Calculated properties

| compound | case | theory | remark | transition-state Bader charge of the reacting W atom [e] | transition-state Bader charge of the reacting Mo atom [e] | transition-state Bader charge of the reacting C atom [e] |
|---|---|---|---|---|---|---|
| clean tungsten (110) surface | reaction Mo(MeCp)(CO)2(NO) → Mo(MeCp)(CO)(NO)* + CO* (Mo(MeCp)(CO)2(NO) = dicarbonyl(methylcyclopentadienyl)(nitrosyl)molybdenum) at a full inhibitor layer of acetic acid (bound by AcOH → C2H3O2* + ½ H2; 7.4 per nm²), less one molecule per cell,, 1.48 nm² surface unit cell | r2SCAN+rVV10 | other bonds change too; the inhibitors move aside, over an unknown barrier | 0.51 | 1.73 | 0.24 |